DFT results

ωB97M-V//ωB97X-D3(BJ) run on gas-phase dipolar dissociation e⁻ + Ag(NH3) → NH3⁺ + Ag⁻ + e⁻ (remark: not checked against measurements) finished: thermochemical reaction threshold ΔE(0 K) = 9.27 eV
r²SCAN-D4//ωB97X-D3(BJ) run on SeF5 + F⁺ + 2e⁻ channel in the electron ionization of gas-phase SeF6 (remark: not checked against measurements) finished: thermochemical reaction threshold ΔE(0 K) = 21.08 eV